Computed values

Compound, Symmetry, Functional, Al–S nearest-neighbor distance [Å], Cs–S nearest-neighbor distance [Å]
triclinic Cs₄Al₂S₅, P1̄, r²SCAN+rVV10, 2.21, 3.28